r2SCAN run on Na₂BeB₂O₅ in C2 finished: net magnetization = 0.00 μB per atom
r2SCAN run on ZrVO₃(PO₄) in R-3 finished: formation enthalpy = -2.88 eV per atom
r2SCAN+rVV10 run on LaBiO₂Te in I4₁/amd finished: net magnetization = 0.00 μB per atom
optB86b-vdW run on BPS₄ in I222 finished: D_calc = 2.19 g/cm³, energy relative to the most stable decomposition products = -14 meV per atom; vs experimental value: density = 1.98 g/cm³ (α, orthorhombic, experimental, not X-ray)
phonons alone in PBEsol, at 300 K run on YNi₂Ge₂ in I4/mmm finished: electron MFP at 300 K = 5.9 nm
r2SCAN+rVV10 run on KLi₄Bi₂I in P4/mmm finished: highest nuclear quadrupole resonance frequency of ²⁰⁹Bi = 193.43 MHz
LDA run on LaZn₂In₂ in I4/mmm, compare: elements finished: DFT-LDA bandgap Eg = 0.00 eV
r2SCAN run on NaBiF4 in I41/a finished: effective mass of electrons = 1.19 m_e